Calculated properties

An O atom (neighbours Ga at 1.82 Å (which has 4 O), Zn at 1.96 Å (5 O), Zn at 1.98 Å (4 O)) in amorphous InGaZnO₄ (quenched configuration 8, free of defects, after an energy-lowering rearrangement, broadening width 1 eV, measured ZnO peak used as the energy calibration standard) was studied in r2SCAN with a full core hole (remark: not checked against measurements; a learned potential made the glass), where its peak cross-section of the O K-edge absorption (1st of 4 peaks) equals 0.91 Mb, its peak cross-section of the O K-edge absorption (2nd of 4 peaks) equals 0.84 Mb, its peak cross-section of the O K-edge absorption (3rd of 4 peaks) equals 0.80 Mb and its peak cross-section of the O K-edge absorption (4th of 4 peaks) equals 0.47 Mb.